First-principles data

r2SCAN gives CrFeAs4 [P2/m] a Cr 3d partial density of states at the Fermi level per eV per Cr atom of 1.06, a Fe 3d partial density of states at the Fermi level per eV per Fe atom of 0.41, an As 4s partial density of states at the Fermi level per eV per As atom of 0.008 and an As 4p partial density of states at the Fermi level per eV per As atom of 0.15.
r²SCAN+rVV10 gives Cs<sub>2</sub>KGaI<sub>4</sub> (cesium potassium gallium iodide) [P2/m, monoclinic] a hole effective mass m<sub>h</sub>* at 6° from [100] of 1.7 m₀, an effective mass of holes in the b direction of 2.6 m₀ and a hole effective mass at 6° from the c* axis of 4.9 m₀.
r2SCAN predicts that Hf<sub>3</sub>ZrN<sub>3</sub> (hafnium zirconium nitride) [I-43m, cubic] has an electronic DOS at the Fermi energy of 0.45 per eV per atom.
r2SCAN predicts that LaCoPdAs<sub>2</sub> (lanthanum cobalt palladium arsenide) [P4/nmm, tetragonal] has a La 5d partial density of states at the Fermi level per eV per La atom of 0.29, a La 4f partial density of states at the Fermi level per eV per La atom of 0.083, a Co 3d partial density of states at the Fermi level per eV per Co atom of 0.60, a Pd 4d partial density of states at the Fermi level per eV per Pd atom of 0.34, an As 4s partial density of states at the Fermi level per eV per As atom of 0.029 and an As 4p partial density of states at the Fermi level per eV per As atom of 0.26.
HSE06 gives Cs<sub>2</sub>IBr<sub>7</sub> [I4/mmm, tetragonal] a theoretical minimum direct energy gap of 2.31 eV, a theoretical E<sub>g</sub>^SOC of 2.14 eV and a theoretical SOC-corrected minimum direct gap of 2.14 eV.
r²SCAN+U gives BaYMn<sub>2</sub>O<sub>5</sub> (barium yttrium manganese oxide) [P4/mmm, tetragonal] a λ at the reflectance dip of 720 nm and a dip reflectance of 5 %.
r2SCAN gives recoil-free γ-ray resonance absorption by tin-119 in KSn<sub>2</sub>MoF<sub>8</sub> (potassium tin molybdenum fluoride) [P-1, triclinic] an isomer shift at Sn nuclei (CaSnO<sub>3</sub> or SnO<sub>2</sub> standard) of 3.51 mm/s, a quadrupole splitting (QS) at the Sn site of 1.76 mm/s, a tin electric field gradient (V<sub>zz</sub>) of -21.1 ×10²¹ V/m² and an EFG asymmetry parameter η at the Sn site of 0.18.
r2SCAN predicts that intermetallic ZrCo<sub>4</sub>Pt [F-43m, cubic] has a formation energy of -0.32 eV/atom.